Computed values

crystal; space group; theory; result; experimental value
BaInGaS4; I-4; DFT-HSE06; magnetization M 0.00 Bohr magnetons per atom; -
Cs2ZrTe3; Cmcm; DFT-r2SCAN; "ρ_calc 4.46 g/cc; decomposition energy (negative if stable) -37 meV atom⁻¹; cohesive energy E_c 3.60 eV/atom"; -
InSb; Pbam; DFT-HSE06; calculated E_g 0.45 eV; InSb (sphalerite, F-43m): band gap 0.18 eV (at Γ)
c-Zr3N4; -; DFT-HSE06; magnetization M 0.00 Bohr magnetons per atom; -